At the r2SCAN ΔSCF level, a Zn atom (neighbours O at 1.98, 1.98 and 1.99 Å; H at 1.59 Å; nearest metal Zn at 2.95 Å; 1.59 Å from the defect) at an O vacancy holding one H (charge -1; as H on metal; the missing O was bonded to 1 Ga and 2 Zn; nearest metals Zn at 1.4 Å, Ga at 1.8 Å, Zn at 2.0 Å, Zn at 3.4 Å and In at 3.6 Å) in non-crystalline In–Ga–Zn oxide with [In]:[Ga]:[Zn] = 1:1:4 (remark: not checked against measurements; a learned potential made the glass; it may ionize in a larger cell; metals trap two of the electrons, and in HSE06 such forms are almost never as stable as charge +1; without the cell's charged background, about 0.2 eV higher per unit of positive charge) shows a core-level Zn 2p binding-energy shift (relative to its element's mean in the defect-free film) of -0.47 eV.